Computed values

Crystal	System	Method	Closest-contact distance between adsorbate Hf and surface C atoms not bonded to each other [Å]	Maximum change in Hf–Cl bond length upon adsorption [Å]
HfCl₄ on Si(111) terminated by one CH₃ group per surface Si atom	non-dissociative adsorption, θ = 0.87 nm⁻²	r2SCAN+rVV10	3.81	0.004